r2SCAN+rVV10 predicts that an inhibitor layer of butanal (bound by butanal → C4H8O*) on a-Al2O3 with an OH site density of 7.2 sites/nm² (1.11 nm² periodic slab, molecular surface concentration 0.9 nm⁻²) (remark: one patch of a glass that a learned potential made; the slab has a lower form; this layer may not form) has an average C-Al bond length to the surface of 2.45 Å, an average C-O bond length to the surface of 1.48 Å, an average O-Al bond length to the surface of 1.79 Å, a mean net Bader charge of the largest adsorbed fragment per molecule of -0.27 e and a dipole moment change per cell with respect to the uninhibited surface (positive end outward = positive) of 0.14 e Å.